According to HSE03, La2AsTe (space group Pmmn) has a bulk modulus of 63 GPa.